Computed values

[transition-state theory on rev-vdW-DF2//r²SCAN+rVV10] bare Pt(111) slab, reaction MoO2(acac)2 → MoO(acac)2* + O* (MoO2(acac)2 = bis(acetylacetonato)dioxomolybdenum), 1.67 nm² cell, gas at 10 Pa (remark: this method missed its lab check on sticking probabilities; a higher saddle may lie on the way; an unconfirmed saddle; its electronic state is in doubt; with estimated vibrations): log10 of the surface reaction rate constant relative to the adsorbed state, k in s⁻¹, T = 250 °C = 3.8
[transition-state theory on optB88-vdW//r²SCAN+rVV10] bare Cu(100) slab, reaction MoCl5 → MoCl4* + Cl* at a full inhibitor layer of butanethiol (bound by BuSH → C4H9S* + ½ H2; 5.9 per nm²), less one molecule per cell,, 1.01 nm² cell, gas at 10 Pa (remark: not checked against measurements; an inhibitor lifts off the surface, over an unknown barrier; from a constrained structure, not a true saddle; includes a rearrangement of the surface; the adsorbed precursor is ionized, so this holds only at about one per cell; the inhibitors move aside, over an unknown barrier; the reference layer relaxed to a lower form; the top may be a constrained point on the way into the layer; with estimated vibrations): log10 of the surface reaction rate constant relative to the adsorbed state, k in s⁻¹, T = 400 °C = -0.6
[transition-state theory on ωB97M-V//r²SCAN+rVV10] methylated amorphous SiO2 as a model for SiOCH, with 2.8 Si–CH3 nm⁻² and 1.4 OH nm⁻², reaction O-H* + Ru(acac)2(CO)2 → O-Ru(acac)(CO)2* + Hacac (Ru(acac)2(CO)2 = bis(acetylacetonato)dicarbonylruthenium) at a full inhibitor layer of acetic acid (bound by AcOH + OH* → C2H3O2* + H2O; 0.7 per nm²), 1.45 nm² cell, gas at 10 Pa (remark: not checked against measurements; one patch of a glass that a learned potential made; the slab may have a lower form; with estimated vibrations): Arrhenius activation energy for product desorption into the gas phase at 250 °C = 0.94 eV, common logarithm of k_des in s⁻¹ for the volatile product at 250 °C = 9.8
[r²SCAN+rVV10] non-crystalline HfO2 with 6.7 surface OH groups per square nanometer, reaction O-H* + HfCp(NMe2)3 → O-Hf(C5H5)(NMe2)2* + HNMe2 (HfCp(NMe2)3 = (cyclopentadienyl)tris(dimethylamido)hafnium) at a full inhibitor layer of 1-octanethiol (bound by OctSH + OH* → C8H17S* + H2O; 4.2 per nm²), less one molecule per cell,, 1.19 nm² cell (remark: not checked against measurements; a surface atom is drawn up, over an unknown barrier; one patch of a glass that a learned potential made; the top may be a constrained point on the way into the layer): energy of the transition state with respect to the separated reactants = 1.34 eV, transition-state energy difference between the inhibited and uninhibited surfaces (inhibited − uninhibited, each at its best site) = 3.07 eV
[optB88-vdW//r²SCAN+rVV10] non-crystalline Al2O3 with 7.2 surface OH groups per square nanometer, reaction C4H10O3P* + H2O → BuPO3H2 + OH* at a full inhibitor layer of butylphosphonic acid (bound by BuPO3H2 + OH* → PC4H10O3* + H2O; 5.4 per nm²), 1.11 nm² cell (remark: r2SCAN+rVV10 missed its lab check on layers' densities and losses; one patch of a glass that a learned potential made; the reference surface relaxed to a lower form; the slab has a lower form): activation energy Ea referenced to the adsorbed state = 0.91 eV, energy of the transition state with respect to the separated reactants = 0.54 eV
[HSE06-D3(BJ)//r²SCAN+rVV10] hydrogen-terminated silicon (110) surface with one H atom on each topmost Si, methoxo(methyl)bis(methylcyclopentadienyl)hafnium adsorbed, 1.25 nm² cell (remark: not checked against measurements): E_ads of the molecule (negative = bound) = -0.72 eV
[transition-state theory on optB88-vdW//r²SCAN+rVV10] bare β-Mo2N(001), reaction HfCl4 → HfCl3* + Cl*, 1.44 nm² cell, gas at 10 Pa (remark: r2SCAN+rVV10 missed its lab check on sticking probabilities; its electronic state is in doubt; r2SCAN+rVV10's magnetism here may be an artefact; the product can fall back, so it assumes a further step that takes 1 s; the product is barely a minimum; the slab has a lower form): log10 of the net rate per site in s⁻¹ at 150 °C, ignoring competing reactions = -9.3, log10 of the net rate per site in s⁻¹ at 250 °C, ignoring competing reactions = -7.4, log10 of the net rate per site in s⁻¹ at 350 °C, ignoring competing reactions = -6.0, log10 of the net rate per site in s⁻¹ at 450 °C, ignoring competing reactions = -5.0
[transition-state theory on rev-vdW-DF2//r²SCAN+rVV10] clean distorted cubic-phase TaN(100), reaction MoOCl4 → MoOCl3* + Cl*, 1.54 nm² cell, gas at 10 Pa (remark: this method missed its lab check on sticking probabilities; a bond of the adsorbed molecule is much longer than in the gas; a structure isn't fully relaxed; its electronic state is in doubt; other bonds change too; the ideal slab's distortion is peculiar to this cell): kB T² d ln k/dT for the reaction from the adsorbed state at 250 °C = 0.43 eV, log10 of the surface reaction rate constant relative to the adsorbed state, k in s⁻¹, T = 250 °C = 8.6
[transition-state theory on optB88-vdW//r²SCAN+rVV10] clean TiN(100) surface, tricarbonyl(trimethylenemethane)ruthenium adsorbed on a full inhibitor layer of phenylphosphonic acid (bound by PhPO3H2 → PC6H6O3* + ½ H2; 4.5 per nm²), 1.78 nm² cell, gas at 10 Pa (remark: not checked against measurements; its electronic state is in doubt; with estimated vibrations): log10 of the equilibrium fractional coverage by the intact molecule at 250 °C, ignoring reactions = -9.4
[optB88-vdW//r²SCAN+rVV10] bare W(110) slab, tetrakis(dimethylamido)hafnium adsorbed on a full inhibitor layer of imidazole (bound by imidazole → C3H3N2* + ½ H2; 6.1 per nm²), 1.48 nm² cell (remark: not checked against measurements): E_ads of the molecule (negative = bound) = -0.86 eV
[transition-state theory on r²SCAN+rVV10] Cu2O(100) with 5.6 bridging OH per nm² (a model of copper's native oxide), carrying the product of O-H* + Mo(NtBu)2(NMe2)2 → O-Mo(NtBu)2(NMe2)* + HNMe2, reaction Mo(NtBu)2(NMe2)* + H2 → MoH(NtBu)(NHtBu)(NMe2)*, 1.43 nm² cell, gas at 10 Pa (remark: not checked against measurements; a higher saddle may lie on the way; the product can fall back, so it assumes a further step that takes 1 s; with estimated vibrations): log10 of the net rate per site in s⁻¹ at 150 °C, ignoring competing reactions = -14.2, log10 of the net rate per site in s⁻¹ at 250 °C, ignoring competing reactions = -13.7, log10 of the net rate per site in s⁻¹ at 350 °C, ignoring competing reactions = -13.4, log10 of the net rate per site in s⁻¹ at 450 °C, ignoring competing reactions = -13.2
[transition-state theory on r²SCAN+rVV10] clean NiAl(110) surface, tetrakis(tert-butoxo)hafnium adsorbed, 0.92 nm² cell, gas at 10 Pa (remark: not checked against measurements; crowded by its periodic images): log10 of the equilibrium fractional coverage by the intact molecule at 250 °C, ignoring reactions = -2.1